Simulation summary

compound; system; method; remark; ²H quadrupolar coupling constant (C_Q) [MHz]; EFG tensor asymmetry
amorphous InGaZnO4 of low density (4.75 g/cm³); "H atom (neighbours Zn at 1.65 Å (which has 3 O), Ga at 1.85 Å (3 O); nearest O at 2.74 and 2.75 Å) at an O vacancy holding two H (charge 0; as two H on metals; the missing O was bonded to 1 Ga and 2 Zn; nearest metals Ga at 1.8 Å, Zn at 2.0 Å, Zn at 2.8 Å, In at 2.9 Å and Ga at 3.7 Å)"; LAK on r²SCAN geometries; "such values missed their lab check, which had only other elements; a learned potential made the glass"; 0.067; 0.12